DFT results

## CaCrTi(PO4)3 in R3c, No. 161
r2SCAN+U and HSE06 results
highest polar longitudinal frequency: 1269 cm-1

## SmCuO2 in R-3m, No. 166
r2SCAN results
highest polar longitudinal frequency: 714 cm-1